Calculations on a C atom (in a molecule with no bond to the surface; bonded to 3 H and O) of intact adsorbed Hf(MeCp)2Me(OMe) on a-SiO2 (4.1 Si-CH3/nm²) (surface coverage 0.69 nm⁻²) with HSE06 ΔSCF on r2SCAN+rVV10 geometries (remark: not checked against measurements; one small patch, and a learned potential made the glass) yield a core-level C 1s binding-energy shift (relative to C bonded to 3 H and O in gaseous Hf(MeCp)2Me(OMe)) of -1.26 eV.
With r2SCAN+rVV10//rev-vdW-DF2, we obtain for the reaction BH2OC(CF3)(CHC(CF3)(O))* → BHOC(CF3)(CHC(CF3)(O))* + H* on Rh(211) (remark: the same calculation in rev-vdW-DF2 missed its lab check; a lower, chelated state may have been missed; the slab's lower magnetic state isn't used) an activation energy from the adsorbed reactant of 0.24 eV.
With r²SCAN, we obtain for an O atom (bonded to 2 In and 2 Zn; 2.62 Å from the defect) at an O vacancy holding one H (charge -1; as H on metal; the missing O was bonded to 2 In and 2 Zn; nearest metals In at 1.7 Å, Zn at 1.9 Å, In at 2.1 Å, Zn at 2.4 Å and Ga at 3.4 Å) in a-InGaZnO4 (cooling rate 3 K/ps) (remark: not checked against measurements; a learned potential made the glass; it may ionize in a larger cell; metals trap two of the electrons, and in HSE06 such forms are almost never as stable as charge +1; without the cell's charged background, about 0.2 eV higher per unit of positive charge; with the core hole its sign may differ) an O 1s XPS binding energy shift (initial-state approximation) referenced to the mean of all O sites in the defect-free film of 0.18 eV and an initial-state chemical shift of the O 1s XPS binding energy from the same atom's defect-free value of 0.10 eV.
Calculations on the recoil ejection of Br from the surface of rearranged form of bare monoclinic HfO2(001), then modified (O replaced by 2 Br: 0.9 per nm²) (kick along the outward normal to the Br atom, which has 3 Br-Hf bonds to the surface and lies 0.69 Å below the highest atom, 1.06 nm² cell at 0 K, one trajectory after a recoil of 6.328 eV) with r2SCAN molecular dynamics yield a change in potential energy ΔU at t = 136.81 fs of 5.08 eV.
Calculations on the point defect Cd_{Al} in luzonite AlAs4Ga3 [P-43m, No. 215] (ordered structure, atoms exchanged with the bulk elements) with HSE (remark: not checked against measurements) yield a defect formation energy E^f for a mid-gap Fermi level of 1.30 eV, a favored charge state for the Fermi level at the gap center of -1 e, an E_form at the VBM (q = 0) of 1.90 eV and an E_form at the VBM (q = -1) of 2.13 eV.
With r2SCAN+rVV10 with HSE06 band edges, we obtain for interstitial Ni in monoclinic As2Se3 [P21/c] (remark: a lower state may be missing; less sure for a partly filled d or f shell; a charge may not be stable) a double donor level (+2/+1) above Ev of 0.51 eV, a double donor level (+2/+1) below Ec of 1.49 eV, a donor level (+1/0) above Ev of 0.73 eV, a donor level (+1/0) below Ec of 1.27 eV, a transition level (0/-2) above Ev of 1.79 eV and a transition level (0/-2) below Ec of 0.21 eV.
With DD-PBE0 on HSE06 geometries, we obtain for Be on Ga's site next to Fe on Ga's site in wurtzite GaN [P63mc] (charge 0, spin 3, about C1 symmetry, nucleus: Ga with 4 N at 1.93 to 1.95 Å, 5.52 Å from the atom with the most spin) (remark: a state with opposed spins is lower; not HSE06's ground state) a nuclear quadrupole coupling constant (NQCC) of gallium-69 of 14.1 MHz and a local spin population from Voronoi analysis of -0.005 electrons.
Calculations on a C atom (bonded to H and 2 C; one of 9 alike) of intact adsorbed Mo(C6H6)2 on (0001) face of ruthenium with 25% of its hcp hollows filled by oxygen in a 2×2 superstructure (surface coverage 0.99 nm⁻²) with RPBE ΔSCF on r2SCAN+rVV10 geometries (remark: not checked against measurements; partly dissociated, with a bond stretched by over 18%; at best metastable, as a reacted form is lower; a bond of the surface opens) yield a core-level C 1s binding-energy shift (relative to C bonded to H, 2 C and Mo in gaseous Mo(C6H6)2, after adding the adsorbate-free surface's work function) of -0.75 eV.
Calculations on a vacancy of Si in ZrSiO4 [I41/amd] (net spin 1 μB at charge -3 and 0 μB at charge -4) with DD-r2SCAN (remark: one charge is never the lowest (negative U); from an extrapolated curve; such barriers missed their lab check, and real ones can be far lower) yield a ΔEb for hole capture, q = -4 (classical, from potential energy curves along the configuration coordinate) of 0.68 eV.
With harmonic transition-state theory on RPBE//rev-vdW-DF2, we obtain for Ir(acac)(CO)2* → Ir(CO)2* + acac* on Ir(111) with 5.6 NH nm⁻² preadsorbed (1.61 nm² cell, acac: acetylacetonate) (remark: the layer has a lower arrangement that the search missed; the barrier may be far too high, as the path may not begin at the reactant's lowest pose; the layer rearranges into a higher form than its reference, and a lower one may exist; the search may have missed a lower arrangement of the layer; DFT didn't follow the whole path; may be too fast, as any rise to the separated fragments isn't counted) a log10 of the forward rate constant in s⁻¹ at 200 °C of -9.1, a log10 of the forward rate constant in s⁻¹ at 300 °C of -5.2, a log10 of the forward rate constant in s⁻¹ at 400 °C of -2.4 and a log10(reaction probability per collision from the gas) at 300 °C, site blocking by the layer ignored of -24.2.
With r2SCAN+rVV10 + harmonic transition-state theory on rescaled rev-vdW-DF2 geometries and vibrations, we obtain for hydrogen in-diffusion at Mo(111) (surface-to-subsurface absorption (depth ≤2.15 Å) of the weakest-bound H from a 9.7 nm⁻² layer (5 per cell), most stable site to most stable site, other adatoms kept on the surface, no tunneling correction) (remark: not checked against measurements) a log₁₀(k/s⁻¹) at 200 °C of -0.7, a log₁₀(k/s⁻¹) at 300 °C of 1.7 and a log₁₀(k/s⁻¹) at 400 °C of 3.3.
With PBEsol on rescaled r2SCAN geometries, we obtain for the point defect B_{i} in CoSi2 (cobalt disilicide) [Fm-3m, No. 225] (most stable site, B takes a site of Co and pushes that atom out, B next to 8 Si, host Co displaced off the lattice sites, B taken from α-rhombohedral B) (remark: not checked against measurements; the lowest interstitial has a host atom off its site, which may take a high barrier to reach; in the undisturbed crystal it would dissolve less, bind to vacancies much more strongly and perhaps move faster) an E_sol (no ZPE) of 0.70 eV.
Calculations on the abstraction Ga(C2H5)3(g) + CF3(g) → Ga(CH3CH)(C2H5)2(g) + CHF3(g) with transition-state theory with Eckart tunneling on PBE0-D3(BJ)//ωB97X-D3(BJ) yield a log₁₀ of the second-order rate constant (cm³ molecule⁻¹ s⁻¹) in the infinite-pressure limit at 100 °C of -15.2, a log₁₀ of the second-order rate constant (cm³ molecule⁻¹ s⁻¹) in the infinite-pressure limit at 200 °C of -15.0, a log₁₀ of the second-order rate constant (cm³ molecule⁻¹ s⁻¹) in the infinite-pressure limit at 300 °C of -14.8 and a log₁₀ of the second-order rate constant (cm³ molecule⁻¹ s⁻¹) in the infinite-pressure limit at 400 °C of -14.6.
With ωB97M-V/SMD//B3LYP-D4, we obtain for the aqueous cleavage of the Ta-N bond of TaO(OH)2-NHTaO(OH)2 (a cluster model of the oxidised surface of a nitride of Ta) by acid hydrolysis with H3O⁺ (3 further explicit waters, etchant at 1 mol/L, hydrolysis) (remark: this method missed its lab check; the metal has fewer neighbors than in many solids, so may react far more easily than its film; the metal may hold too few waters; ωB97M-V's barriers on metals are below measured ones; forms with a further bridge, which can be much lower, were left out) a Gibbs free energy barrier at 25 °C (largest rise from the reactants or any preceding minimum) of 48.8 kJ mol⁻¹ and a per-bond log10 TST rate (rate in s⁻¹) for 1 M etchant at T = 25 °C of 4.2.
Calculations on AbbA–BccB–CbbC–BaaB-stacked 4L GaS (stacking written from the bottom layer up, anion sites capitalized) with optB86b-vdW (remark: not checked against measurements) yield a van der Waals gap between the facing atomic planes of layers 1 and 2 from the bottom of 3.135 Å, a van der Waals gap between the facing atomic planes of layers 2 and 3 from the bottom of 3.145 Å and a van der Waals gap between the facing atomic planes of layers 3 and 4 from the bottom of 3.133 Å.
Calculations on SiHI2* on Si-terminated TaSi2(10-12) precovered by CH3* at 7.9 nm⁻² (supercell area of 1.53 nm²) with rev-vdW-DF2 (remark: this method missed its lab check on clean surfaces; the surface itself rearranges; the layer has a lower arrangement that the search missed) yield a formation energy E_f with respect to gaseous HI, SiH4 and H2 of -2.08 eV.
With r2SCAN ΔSCF on HSE06 geometries, we obtain for an N atom (bonded to 3 Si at 1.72 to 1.75 Å; 0.0 Å from the defect's centre; 0.2 Å into the Si0.75Ge0.25 from the interface) at an N dangling bond (backed by two Si) (charge 0; spin moment 1 μB; 0.2 Å into the Si0.75Ge0.25 from the interface) in a stack of nitrided SiO2 on Si-lattice-matched strained Si0.75Ge0.25(110) (remark: atoms' shifts narrowly missed their lab check; one small model of the interface; the mean of any spin-split line; the defect has rebonded away from its first site) a N 1s core-level energy below the Si0.75Ge0.25 valence band maximum, with one-point calibration to experiment of 397.34 eV.
Calculations on a surface Si atom (bonded to H and 3 Si, and to B of the adsorbate; level with the adsorbate-free surface's top heavy atom) beside intact adsorbed BH3 on Si(111) surface with each outermost Si atom capped by one H atom (surface coverage 0.87 nm⁻²) with r2SCAN+rVV10 yield a bond length d(Si-H) of 1.66 Å, a min. Si-Si bond distance of 2.35 Å, a d_max(Si–Si) of 2.37 Å and a r(Si_surf–B_ads) of 2.22 Å.
Calculations on an O atom (bonded to 4 Zn at 1.89 to 2.05 Å) in amorphous InGaZnO_x (In/Ga/Zn molar ratio 1/3/6) (pristine, quenched model 7) with LAK on r2SCAN geometries (remark: such values missed their lab check; a learned potential made the glass) yield a ¹⁷O quadrupole coupling constant (C_Q) of -1.91 MHz.
Calculations on an O atom (of a hydroxyl; neighbours In at 2.18 Å (which has 6 O), In at 2.35 Å (6 O), In at 2.36 Å (6 O); H at 0.974 Å; 0.97 Å from the defect) at interstitial H (charge +1; as a hydroxyl; nearest metals In at 2.7 Å, In at 2.8 Å, In at 2.9 Å, In at 2.9 Å and In at 3.0 Å) in amorphous In-Ga-Zn oxide (In:Ga:Zn = 2:3:1) with LAK with a full core hole on r2SCAN geometries (remark: such values missed their lab check; a learned potential made the glass) yield an O K-edge XANES onset shift (same atom, with defect minus without) of 2.43 eV and a ΔE_centroid (O K-edge XAS, relative to the same atom without the defect) of 1.05 eV.
Calculations on amorphous Ta36Al24C40 (melt-quenched) with GGA-PBEsol (remark: some light atoms bonded to each other; a learned potential made the glass) yield a density of states at the Fermi level of 0.34 states/(eV atom).
Calculations on a Cl atom (in Cl3Ti; bonded to Ti; one of 3 alike) of the adsorbed product of the step TiCl4 → TiCl3* + Cl* on bare InAs(110) (coverage 0.64 per nm²) with HSE06 ΔSCF on r2SCAN+rVV10 geometries (remark: not checked against measurements; the product may have lower forms) yield a Cl 2p3/2 XPS chemical shift referenced to the Cl atom bonded to Ti in the free TiCl4 molecule of -1.80 eV.
With r2SCAN+rVV10, we obtain for an MFM capacitor at V = 0 (film: Pca21 Hf0.5Zr0.5O2 (001), both electrodes: TiN (111) with Ti termination) (8 cation monolayers, ordered alloy, rock-salt TiN coherently strained to the film, ideal abrupt single-domain model, polarization with respect to cubic fluorite (Fm-3m), O-deficient top interface with 1/6 O missing per outermost cation, P toward the top interface) (remark: not checked against measurements; a band edge is near the Fermi level in r2SCAN+rVV10, so carriers may spill into the film; electrons in the film probably pin an interface's barrier; the reference film became distorted at an interface) a change in the top electron barrier on going from the stoichiometric to the off-stoichiometric interface of -0.09 eV.
Calculations on an O atom (neighbours Ga at 1.83 Å (which has 4 O), Ga at 1.89 Å (5 O), Ga at 1.93 Å (3 O); 3.0 Å from the defect) at an O vacancy (charge 0; the missing O was bonded to 3 Ga; nearest metals Ga at 1.5 Å, Ga at 1.6 Å, Ga at 2.3 Å, Ga at 3.4 Å and Ga at 3.4 Å) in Ga-Zn-O in the amorphous phase (Ga:Zn at. ratio 5:1) (spectral broadening 1 eV, measured ZnO peak used as the energy calibration standard) with LAK with a full core hole on r2SCAN geometries (remark: not checked against measurements; a learned potential made the glass) yield a σ_peak (O K-edge absorption, 1st of 3 peaks) of 1.18 Mb, an O K-edge XANES peak height (absolute cross section, 2nd of 3 peaks) of 0.70 Mb and an O K-edge XAS peak height (absolute cross section, 3rd of 3 peaks) of 0.44 Mb.
Calculations on the reaction Ni(CH2CHCH2)(Cp)* → Ni(CH2CHCH)(Cp)* + H* on Ni/Si-terminated NiSi(111) precovered with 5.2 Cl per nm² (1.16 nm² cell) with harmonic transition-state theory on rev-vdW-DF2 (remark: this method missed its lab check on clean surfaces' barriers; the layer rearranges into a higher form than its reference, and a lower one may exist; the search may have missed a lower arrangement of the layer; the barrier may be too low, as DFT didn't follow the whole path; may be too fast, as any rise to the separated fragments isn't counted) yield a log10 of the forward rate constant in s⁻¹ at 200 °C of 5.7, a log10 of the forward rate constant in s⁻¹ at 300 °C of 6.7 and a log10 of the forward rate constant in s⁻¹ at 400 °C of 7.5.
Calculations on a short-circuited metal-insulator-metal stack (metal: Pt(111), insulator: wurtzite Al0.67Sc0.33N(0001)) (8 cation planes thick, ordered alloy with zigzag chains of the rarer cation, fcc Pt strained to fit the film, abrupt single-domain model, with Ru in place of the metal of the electrode's first plane at its top interface, at the top electrode) with PBEsol with a finer k-mesh on r2SCAN+rVV10 geometries (remark: the same calculation in r2SCAN+rVV10 missed its lab check; an electrode reconstructed; includes any change in the interface's bonding) yield a ΔΦB for electrons (P away from electrode − P toward electrode) of -0.21 eV.
With r2SCAN+rVV10, we obtain for the reaction OH* + H* → H2O(g) (recombinative desorption) at two neighbouring top atoms (In-OH and In-H) on otherwise H-covered InN(0001) (H on three top atoms in four, 1.30 nm² cell) (remark: not checked against measurements; the surface rearranged as it relaxed) an energy of reaction to the separated products of 1.45 eV.
Calculations on Ta_3 on β-Si3N4(10-10) (4.5 NH2 nm⁻² and 4.5 NH nm⁻²) (lowest-energy structure found, unreacted with the surface) with GGA-PBEsol (remark: the same calculation in r2SCAN+rVV10 missed its lab check; rests on an intact structure that is metastable against reacting with the surface; the flat form isn't level) yield an Eb = [n E_adatom/slab − E_cluster/slab − (n − 1) E_slab]/n of 3.19 eV, an E/atom above the bulk metal of 3.71 eV and a per-atom atomisation energy of the adsorbed cluster into gas-phase atoms, leaving the clean slab of 5.22 eV.
Calculations on V_{Hf}–C_{i} in HfSi (hafnium monosilicide) [Pnma, No. 62] with r2SCAN + defect scattering theory (remark: not checked against measurements; only the initial slope, as a whole at.% may add far less; spin-orbit coupling would change it; another form may be the real one) yield an average residual resistivity per at.% over crystal directions, dilute limit of 136 μΩ cm per at.%, a dilute-limit defect resistivity per at.% for current along a of 139 μΩ cm per at.%, a b-axis residual resistivity per atomic percent in the dilute limit of 123 μΩ cm per at.% and a c-axis residual resistivity per atomic percent in the dilute limit of 148 μΩ cm per at.%.
Calculations on La on Zr's site next to Ta on Zr's site in monoclinic ZrO2 [P21/c] (charge -1, spin 1/2, about C1 symmetry, nucleus: La with 7 O at 2.27 to 2.46 Å, part of the defect, 3.38 Å from the atom with the most spin) with DD-PBE0 on HSE06 geometries yield a local spin population from Voronoi analysis of 0.002 electrons.
Calculations on the first intermediate of hydrolysis of the Si-O bond of the SiO2 cluster model Si(OH)2F-OSiH3 in water (6 further explicit waters, in pure water, associative path; at this point: adduct) with ωB97M-V/SMD//B3LYP-D4 yield a Si(central)–O(leaving) Wiberg index of 0.69, an intrinsic atomic orbital partial charge on the central silicon atom of 1.92 e and an IAO charge on the leaving O of -1.02 e.
Calculations on a gain peak (mostly the antisymmetric C-H stretch of CH3 bonded to C) in the infrared difference spectrum (after less before, reacting groups only, field normal to the surface, 20 cm-1 line width) of the step Si-H* + Hf(NEtMe)4 → Si-Hf(NEtMe)3* + HNEtMe on H-terminated Si0.5Ge0.5(100)-(2×1) (one H per dimer atom) (1.2 nm² surface cell) with r2SCAN+rVV10 (remark: not checked against measurements; one random arrangement of the alloy; the product may have lower forms) yield an IR band strength gained per cell, quoted for a single line with the same peak height of 30 km/mol.